1. Pd$_4$V$_3$ (space group P6/mmm), neutral antisite palladium on the vanadium sublattice (Pd$_\text{V}$), Pd-rich limit, 28-atom supercell: DFT (r2SCAN) formation enthalpy -0.1 eV
2. Hf5N4 (space group I4/m), (101) surface, 11.5 Å film: mTASK DOS near E$_F$ (about ±0.2 eV) 0.335 states/eV per atom